Computed values

| formula | system | method | remark | attacked-Sn Bader charge [e] | Bader charge q(O) of the leaving atom [e] | partial charge (Bader) on the molecule's N [e] | QTAIM charge of the transferred H atom [e] |
|---|---|---|---|---|---|---|---|
| SnO₂ in the amorphous state | reaction Sn-O + NH3 → Sn-NH2 + H-O of one molecule with one Sn-O bond, in the pre-reaction complex at one representative 2.06 Å Sn–O bond, attacked Sn coordinated by 5 O, leaving O by 3 Sn at 119° and 131° to that bond | r2SCAN+rVV10 | a learned potential made the glass; other bonds change too | 2.55 | -1.30 | -1.41 | 0.46 |